Calculations on orthorhombic LiAu₂ (space group No. 65) with PBE yield a calculated electronic band gap of 0.00 eV.

With r2SCAN, we obtain for orthorhombic TiTaNbCo₉ (space group No. 38) (remark: doubtful) a calculated electronic band gap of 0.00 eV.

Calculations on rhombohedral BaTiO₃ (space group No. 160) (uniaxial strain ε = -0.5% along [0001]) with GW (G₀W₀@PBE) yield a calculated electronic band gap of 4.24 eV. Experiment gives unstrained BaTiO3 (P4mm) a band gap of 3.05 eV (approximate value).

With PBE, we obtain for orthorhombic IrCo₃ (space group No. 36) (under biaxial strain of +0.8% in the (001) plane) a calculated electronic band gap of 0.00 eV.